{"compound": "sapphire (Al2O3)", "system": "Re atom occupying an Al lattice site, charge +2, spin 1, about C1 symmetry, nucleus: Al with 6 O at 1.84 to 1.96 Å, 3.33 Å from the atom with the most spin, the higher in axial coupling's size of 2 such", "method": "PBEsol on HSE06 geometries", "remark": "the isotropic part lacks core polarization", "isotropic ²⁷Al hyperfine coupling a [MHz]": 11.4, "axial ²⁷Al hyperfine coupling b (A∥ = a + 2b) [MHz]": 1.21}
{"compound": "2H-AlN", "system": "Al monovacancy paired with a Hf atom occupying an Al lattice site, charge +1, spin 3/2, about Cs symmetry, nucleus: Al with 4 N at 1.87 to 1.88 Å, 1.87 Å from the atom with the most spin, mean of 2 alike", "method": "HSE06", "remark": "the ground state is unsure; the isotropic part lacks core polarization", "isotropic ²⁷Al hyperfine coupling a [MHz]": -9.55, "axial ²⁷Al hyperfine coupling b (A∥ = a + 2b) [MHz]": 0.39}